formula; symmetry; system; theory; remark; result
BaLa₂Co intermetallic; R3̄m, No. 166; (112̄0)-oriented surface, 6.0 Å film; vdW-DF2; -; electron work function 2.83 eV
Li₃Hg₂In₃Se₃S₅; P1, No. 1; -; vdW-DF2; -; "harmonic mean of the directional hole effective masses 0.461 m0; Li₃Hg₂In₃Se₈–Li₃Hg₂In₃S₈ mixing energy (P4̄ endmembers as reference) 4.746 meV/atom"
lutetium cobalt germanide LuCo₂Ge₂; I4/mmm, No. 139; -; DFT (r2SCAN); -; mean density of states in a window of roughly ±0.4 eV centred on EF 0.550 states/eV per atom
AuCuSn2; R-3; (11-20) surface, 7.3 Å film; r2SCAN+SOC; doubtful: it includes the strain energy of another functional's geometry; surface energy γ 0.76 J/m²
francium copper chloride FrCuCl₃; C2/c, No. 15; neutral Cu vacancy, 30-atom cell; DFT (r2SCAN); -; "total spin moment per cell 7 Bohr magnetons; maximum local spin moment 0.783 Bohr magnetons"
A15 Cr₃Rh; -; Ru atom occupying a Rh lattice site, 1 in 8; DFT (r2SCAN); -; mean density of states in a window of roughly ±0.4 eV centred on EF 1.348 states/eV per atom
UPt intermetallic; R3̄m, No. 166; (112̄0)-oriented surface, 8.5 Å film; hybrid DFT (HSE06); doubtful; electron work function 3.55 eV
Mg₃YCu₈ intermetallic; Cm, No. 8; -; hybrid DFT (HSE06); -; mean density of states in a window of roughly ±0.4 eV centred on EF 0.382 states/eV per atom
La₂Cu₂Ga intermetallic; P4/mbm, No. 127; -; HSE12; -; mean density of states in a window of roughly ±0.4 eV centred on EF 0.535 states/eV per atom
Ga11GeSe6S6; P3; far pair; rVV10; doubtful: the reference from which the result counts may be unsound; pair binding energy (negative = bound) -0.603 eV
MgCd₂Y₃Cu₃ intermetallic; Amm2, No. 38; -; DFT (r2SCAN); -; "ρ_calc 6.254 g/cm3; average nearest-neighbor distance 2.810 angstrom; length of lattice vector a 3.922 angstrom; unit cell dimension b 12.89 angstrom; c 7.420 angstrom; average distance between Mg and its 12 nearest neighbours 3.097 angstrom"
lanthanum aluminum tantalum oxide LaAlTa₂O₈; P2, No. 3; -; hybrid DFT (HSE06); -; formation energy from the elements -3.10 eV per atom